ordered Cs0.5Li0.5Cl [P4/nmm] by HSE06 → calculated band gap 6.36 eV
BaMg4GeSb2 [R-3m] by HSE06 → calculated band gap 0.84 eV
K3Ta3O6(BO3)2 [P-62m] by PBE → calculated band gap 2.73 eV [measured: band gap = 4.0 eV (powder, polymerisable complex gel synthesis)]
KSbF6 [R-3] by r2SCAN → calculated band gap 6.46 eV
Sm2Pt2Ag [P4/mbm] by PBE (remark: 4f levels left out) → calculated band gap 0.00 eV
Na2TlGaSe4 (sodium thallium gallium selenide) [I-4] by HSE06 → calculated band gap 2.00 eV
LiCrVCl6 [Fdd2] by PBE → calculated band gap 0.36 eV
CoRh3 intermetallic [P6_3/mmc] by r2SCAN → calculated band gap 0.00 eV
SnIr2S3 (tin iridium sulfide) [P2_1] by r²SCAN+rVV10 → calculated band gap 0.00 eV
LuPd2Al intermetallic [P6_3/mmc] by r2SCAN → calculated band gap 0.00 eV
Co3PtO6 (cobalt platinum oxide) [R3] by r²SCAN+U → calculated band gap 0.00 eV
LuCu2ScS4 [Pc] by HSE06 → calculated band gap 2.09 eV